HfZrO₄ (hafnium zirconate) [Pc, monoclinic], complex formed by Hf-site Si and Hf-site Ta, polar orthorhombic phase, Hf and Zr in alternate (001) planes, charge -1, atom: Ta with 7 O at 1.93 to 2.19 Å, part of the defect by PBEsol ΔSCF on r2SCAN geometries (remark: such values missed their lab check, which had only other elements; the frozen core may make Ta's shifts 10 to 20% too large; less sure, as charge may have moved towards the hole) => Ta 4f binding energy minus that of tantalum substituting for hafnium in charge state +1 -1.27 eV
aqueous cleavage of the Si-N bond of Si(SiH3)3-NHSiH3 (a cluster model of silicon-rich nitride) by water (helped by H3PO4), adduct-free direct pathway, 1 M etchant, 3 added explicit waters by ωB97M-V/SMD//B3LYP-D4 (remark: this method missed its lab check) => ΔG of the reactant complex vs. separated reactants (25 °C) 34.7 kJ/mol, transition-state free energy relative to infinitely separated reactants at 25 °C (Si–O bond forms as Si–N bond breaks, with H transfer) 39.5 kJ/mol, relative Gibbs energy of the post-reaction complex (25 °C, separated reactants as zero) -12.0 kJ/mol
luzonite Ga₃AlAs₄, Pd interstitial defect, ordered alloy by G0W0 from r2SCAN + r2SCAN relaxation energies (remark: a lower state may be missing; less sure for a partly filled d or f shell; a charge may not be stable; not converged with the cell's size; not checked against measurements) => (0/+) level relative to the valence band maximum 0.10 eV
ligand redistribution WH(O)Cl₃(g) + AlH₃(g) → WH₂(O)Cl₂(g) + AlH₂Cl(g) by ωB97M-V//ωB97X-D3(BJ) (ωB97X-V for some structures) => Eckart tunneling coefficient of the highest-lying transition state at 100 °C 1, Eckart tunneling coefficient of the highest-lying transition state at 200 °C 1, Eckart tunneling coefficient of the highest-lying transition state at 300 °C 1, Eckart tunneling coefficient of the highest-lying transition state at 400 °C 1
HfN (hafnium(III) nitride) [Fm3̄m, cubic], N-site Pd, element-rich limits at μi = μi(pure element) or where a vacancy formation energy reaches zero, other compounds neglected by DFT-r2SCAN (remark: not checked against measurements) => solution energy of Pd under Hf-rich conditions, relative to bulk Pd 3.22 eV, solution energy of Pd under N-rich conditions, relative to bulk Pd 4.11 eV
amorphous In-Ga-Zn oxide (In:Ga:Zn = 10:1:1), O atom (bonded to 3 In; 3.55 Å from the defect) at an O vacancy holding two H (charge +2; as one H on metal and a hydroxyl; the missing O was bonded to 3 In and 1 Ga; nearest metals Ga at 1.8 Å, In at 2.2 Å, In at 2.5 Å, In at 2.8 Å and In at 3.6 Å) by HSE06 on r2SCAN geometries (remark: such values missed their lab check; a learned potential made the glass; includes a lasting rearrangement of the glass) => ¹⁷O NMR quadrupolar coupling parameter C_Q 3.81 MHz
α-cristobalite SiO₂(101) surface with 4.9 single silanol groups per nm², band of the bend of OH bonded to Si (the highest in wavenumber of 3 such; one mode per cell) at the reacting site before the step Mg-O-H* + HfCl4 → Mg-O-HfCl3* + HCl (earlier: MgCp2 binds at O-H and loses Cp as CpH, then H2O replaces the grafted group's Cp with OH, releasing CpH), cell area 1.6 nm² by r2SCAN+rVV10 (remark: other bonds also changed, which the equation doesn't show) => relative weight of the specified vibration in the band 70 %
reaction Rh(CH2CHCHCH2)(Cp)* → Rh(Cp)* + CH2CHCHCH2* on Rh(111) precovered with 5.7 NH per nm², surface cell area 1.57 nm² by optB88-vdW//rev-vdW-DF2 (remark: the same calculation in rev-vdW-DF2 missed its lab check on clean surfaces' barriers; an adsorbate's ring lies on the surface, and has nearly left its metal; an adsorbed state may be short-lived; the barrier may be too high, as the path starts above the reactants' lowest state; the saddle has no imaginary mode on a rigid slab; DFT didn't follow the whole path) => transition-state energy relative to the adsorbed reactant 0.83 eV
monoclinic hafnium(IV) oxide, complex formed by Hf-site Si and an O-site vacancy, O site type: 3 × Hf at mean 2.08 Å, spin polarization 1 μB at q = +1 and 0 μB at q = 0, metastable minimum used for q = +1 by DD-r2SCAN (remark: one charge is never the lowest (negative U); the host also self-traps holes; such barriers missed their lab check, and real ones can be far lower) => hole capture barrier Eb (classical, CCD, initial charge state q = 0) 1.24 eV, Marcus hole-capture barrier, q = 0 0.94 eV
gas-phase reaction Ta(CH₃O)₃(NH₂)₂ + NH₃ → Ta(CH₃O)₂(NH₂)₃ + CH₃OH by ωB97M-V//ωB97X-D3(BJ) (remark: this method missed its lab check on transition metals' reaction enthalpies) => reaction enthalpy ΔHr (298 K) 56.0 kJ/mol, reaction free energy ΔG at 100 °C and 1 bar 49.8 kJ/mol, reaction free energy ΔG at 200 °C and 1 bar 47.3 kJ/mol, reaction free energy ΔG at 300 °C and 1 bar 44.6 kJ/mol, reaction free energy ΔG at 400 °C and 1 bar 41.7 kJ/mol
(2×1) Si₀.₅Ge₀.₅(100) with one hydrogen atom chemisorbed on each atom of the surface dimers, etch step (*Ge)(*Si)(*SiH)GeH + H2O(g) → (*Ge)(*SiH)GeH(OH) + *SiH (H2O breaking the Ge-Si back bond), at the reacting Ge, whose initial neighbours H, Si, Si and Ge sit at 1.54, 2.40, 2.46 and 2.44 Å, with cleavage of the 2.40 Å bond, lateral cell area 1.22 nm² by rev-vdW-DF2//r2SCAN+rVV10 (remark: r2SCAN+rVV10 missed its lab check on barriers; one random arrangement of the alloy) => intrinsic activation barrier (referenced to the adsorbed reactants) 1.75 eV, saddle-point energy relative to the separated-reactant asymptote 1.53 eV, reverse barrier 0.94 eV, overall forward barrier (maximum energy rise between any two states in reaction order) 1.75 eV
monoclinic ZrO2 [P21/c], Ge on Zr's site next to Mg on Zr's site, charge -1, spin 1/2, about C1 symmetry, nucleus: O with 1 Ge at 1.85 Å and 1 Zr at 2.16 Å, with the most spin by PBEsol on HSE06 geometries (remark: this charge is never the stable one) => ¹⁷O hyperfine coupling (Axx + Ayy + Azz)/3 -33.8 MHz, axial component of the ¹⁷O hyperfine tensor, (A∥ − A_iso)/2 -80.2 MHz, CQ(¹⁷O) 8.10 MHz, spin-up minus spin-down electron count in the atom's Voronoi cell 0.519 electrons
RuAl (ruthenium monoaluminide) [Pm3̄m, cubic], C_i-N_i defect pair, CsCl type structure, 108-site supercell, 4.21 Å apart, sharing 1 host neighbour, C beside 2 Al and 4 Ru, N beside 2 Al and 4 Ru by DFT-r2SCAN (remark: not checked against measurements) => binding energy Eb (positive values indicate an attractive interaction) 0.000 eV
amorphous Ga-Zn mixed oxide with a molar Ga-to-Zn ratio of 5:1, O atom (bonded to 3 Ga at 1.86 to 1.88 Å), pristine, quenched model 3 by LAK on r2SCAN geometries (remark: such values missed their lab check; a learned potential made the glass) => ¹⁷O NMR quadrupolar coupling parameter C_Q 4.74 MHz
gas-phase reaction Hf(NH₂)₃F + NH₃ → Hf(NH₂)₄ + HF by r2SCAN-D4//ωB97X-D3(BJ) (remark: the same calculation in ωB97M-V missed its lab check on transition metals' reaction enthalpies) => reaction enthalpy ΔHr (298 K) 128.3 kJ/mol
Ge(100)-(2×1), with one H on each dimer atom, after replacing 1.6 H per nm² by F, reaction H(surface) + 1/2 F2(g) → F(surface) + 1/2 H2(g), 1.28 nm² cell by RPBE//r2SCAN+rVV10 (remark: r2SCAN+rVV10 missed its lab check on metals) => coverage-averaged reaction energy, 0 → this coverage -2.99 eV
5-coordinated surface site of GaF₃ (011̄2), reaction Ga* + F* + CH3SH(g) → Ga(SCH3)* + HF(g) at a top Ga atom (originally bonded to 5 F), 2.01 nm² surface cell by rev-vdW-DF2//r2SCAN+rVV10 (remark: not checked against measurements) => ligand uptake energy (negative = exothermic) -0.34 eV
ligand redistribution AlF₃(g) + BBr₃(g) → AlBrF₂(g) + BBr₂F(g) by CCSD(T)//ωB97X-D3(BJ) (remark: not checked against measurements; its basis overbinds saddles with such heavy atoms, so the barrier is probably too low) => enthalpy of the singlet transition state for step 2 of 2 relative to the separated reactants at 298 K -66.0 kJ/mol
Si–N bond-breaking reaction of Si(NHSiH₃)(NH₂)₂-NH₂ (a cluster representing silicon nitride) with HF and H₃PO₄ in water, 3 extra explicit H2O, [preassociated etchant] = 1 M, associative mechanism by LC-ωPBE-D3(BJ)/SMD//B3LYP-D4 (remark: this method missed its lab check; ωB97M-V's Si-N barriers are far below those from measured etch rates) => overall free-energy barrier ΔG‡ (25 °C, largest climb from the reactants or any earlier minimum) 85.6 kJ/mol, common logarithm of the transition-state theory (TST) rate per bond per second with 1 molar pre-associated etchant at 25 °C -2.2
a shorted capacitor of polar (Pca21) HfO2 (001) between Mo(110) electrodes, 8 cation planes thick, bcc Mo strained to fit the film, abrupt single-domain model, polarization counted from cubic fluorite, with 1/2 O added and 1/2 H added for each outermost cation at its top interface, polarized toward the top interface by r2SCAN+rVV10 (remark: not checked against measurements) => internal electric field along the film normal (positive along the polarization) -0.8 MV/cm
YAl₃N₄ [Cm, monoclinic], Y-site Ba, ordered alloy by DFT-HSE06 (remark: not checked against measurements) => zero-phonon line for electron capture in charge state 0 2.36 eV, lattice relaxation energy for electron capture by the 0 charge state 0.75 eV, ⟨ħω⟩ (e⁻ capture, initial q = 0) 60 meV, Huang–Rhys factor S (lower bound, electron capture, q = 0) 12.6, classical CC-diagram barrier to nonradiative electron trapping by a defect of charge 0 0.86 eV, luminescence band maximum for radiative capture of an electron by the defect with charge 0 1.61 eV
interstitial H in amorphous In-Al-Zn oxide (In:Al:Zn = 3:1:2), charge +1, as a hydroxyl whose O is bonded to Al at 1.72 Å, Zn at 1.89 Å, with the next O 1.42 Å from H by DFT-r2SCAN (remark: a learned potential made the glass; this method's wavenumbers just missed their lab check) => ω(O-H), harmonic stretch 2175 1/cm, O–H bond length 1.048 angstrom, H Bader charge 0.65 e
Ge DB backed by three Ge atoms near the Ge(001)/HfO₂ interface, 0.7 Å into the Ge from interface 2, the lower (001) face of Ge against HfO2, total charge 0, reaction: among the atoms of Ge• + HCl, a step that breaks Ge-Ge, Hf-O and O-H and forms Ge-H and Hf-Cl by DFT-HSE06 (remark: one path at one site in one model; an end point may not be fully relaxed; the path dips below its end; the products have a lower arrangement; not checked against measurements) => total-energy change from initial to final state 2.12 eV
TaC (tantalum(IV) carbide) [Fm3̄m, cubic], free-standing (100) nanofilm (thickness 0.89 nm), decomposed using atomic-sphere projections, conduction along [011] at 300 K, film of 4 atomic planes by DFT-r2SCAN => proportion of the total ballistic conductance G_bal on the Ta and C atoms of plane 1 from the top 22.8 %, proportion of the total ballistic conductance G_bal on the Ta and C atoms of plane 2 from the top 27.2 %